According to PBEsol+DMFT, barium iron tantalum oxide (Ba2FeTaO6) [P4/mmm, No. 123] (remark: not the ground state) has a largest persistent d-electron local moment in the paramagnet of 4.646 μ_B and a max. d-shell μ_inst of 4.681 μ_B.
At the PBEsol+DMFT level, NiAg2In3 intermetallic [P3m1, No. 156] shows a largest persistent d-electron local moment in the paramagnet of 0.170 μ_B, a max. d-shell μ_inst of 0.972 μ_B and a mass enhancement factor of 1.335.
According to PBEsol+DMFT, CrAgP2S6 [P2/c, No. 13] (-2.4% strain applied along the [001] axis) (remark: not the ground state) has a largest persistent d-electron local moment in the paramagnet of 3.122 μ_B and a max. d-shell μ_inst of 3.333 μ_B.
At the PBEsol+DMFT level, D03 Mn3Ga [Fm-3m] (at 4 GPa) shows a largest persistent d-electron local moment in the paramagnet of 2.819 μ_B and a max. d-shell μ_inst of 3.180 μ_B.
According to PBEsol+DMFT, TiTa2VC3 [R3m] has a largest persistent d-electron local moment in the paramagnet of 0.348 μ_B, a max. d-shell μ_inst of 1.842 μ_B and a mass enhancement factor of 1.184.
At the PBEsol+DMFT level, SrCrF6 [R-3m] shows a largest persistent d-electron local moment in the paramagnet of 1.957 μ_B and a max. d-shell μ_inst of 2.197 μ_B.
According to PBEsol+DMFT, InTi2N MAX phase has a largest persistent d-electron local moment in the paramagnet of 0.090 μ_B, a max. d-shell μ_inst of 1.562 μ_B and a mass enhancement factor of 1.206.
At the PBEsol+DMFT level, Co5PtNi2 intermetallic [I4/mmm, No. 139] shows a largest persistent d-electron local moment in the paramagnet of 0.994 μ_B, a max. d-shell μ_inst of 1.681 μ_B and a mass enhancement factor of 2.448.
According to PBEsol+DMFT, scandium manganese copper silicide (Sc2MnCuSi4) [Amm2, No. 38] (biaxially strained by +1.2% in the (001) plane) has a largest persistent d-electron local moment in the paramagnet of 0.455 μ_B, a max. d-shell μ_inst of 1.937 μ_B and a mass enhancement factor of 1.256.
At the PBEsol+DMFT level, manganese cobalt germanide (MnCoGe) [P63/mmc, No. 194] (uniaxial [11-20] strain of -2.25%, laterally clamped) shows a largest persistent d-electron local moment in the paramagnet of 2.645 μ_B and a max. d-shell μ_inst of 3.016 μ_B.
At the PBEsol+DMFT level, cubic perovskite VBaO3 shows a largest persistent d-electron local moment in the paramagnet of 0.453 μ_B, a max. d-shell μ_inst of 1.597 μ_B and a mass enhancement factor of 1.685.
According to PBEsol+DMFT, chromium tantalum niobium carbide (Cr2TaNbC4) [P2/m, No. 10] has a largest persistent d-electron local moment in the paramagnet of 1.384 μ_B, a max. d-shell μ_inst of 2.289 μ_B and a mass enhancement factor of 3.001.